Calculated properties

Task: estimate the GGA-PBEsol result for CuHg2GaTeS3 [Cm].
Answer: ΔHf -0.31 eV/atom

Q: What does MS1 give for InCrS₃ [Cmc2₁, #36] (remark: doubtful: it includes the strain energy of another functional's geometry)?
A: The ΔHf is -0.70 eV/atom.

Task: estimate the r²SCAN result for SrMoF₆ [Fm3̄m, #225].
Answer: ΔHf -3.26 eV/atom

Task: estimate the r²SCAN result for InFe₃Ir₄O₁₄ [R3̄m, #166] (remark: not the ground state; doubtful).
Answer: ΔHf -1.12 eV/atom

Task: estimate the LDA result for BaBiS₂F [P4/nmm, #129] (remark: doubtful: it includes the strain energy of another functional's geometry).
Answer: ΔHf -2.00 eV/atom

Task: estimate the MACE-MPA-0 (machine-learned potential) result for YAu₃Ga₂ [C2/m, #12].
Answer: ΔHf -0.55 eV/atom

Task: estimate the GGA-PBEsol result for La₄NiPd₃Zn₂ [Cm, #8].
Answer: ΔHf -0.59 eV/atom

Task: estimate the MS0 result for RbNbAsO₅Cl [P4/nmm, #129] (remark: doubtful: it includes the strain energy of another functional's geometry).
Answer: ΔHf -2.09 eV/atom